{"formula": "Cd3S2Se", "sg": "#156", "case": "[0001] axis strained by +2%, remaining dimensions unchanged", "xc": "HSE06@PBE", "theoretical VBM–CBM gap [eV]": 1.4}